First-principles data

## otherwise hydrogen-covered 4H-SiC(000-1), reaction SiCl3CH3(g) → SiCl2CH3* + Cl* (dissociative adsorption) at two neighbouring top atoms (bare C and bare C), surface cell area 0.98 nm²
r2SCAN+rVV10 results
length of the new Si-C bond in the product: 1.89 Å
length of the new Cl-C bond in the product: 1.83 Å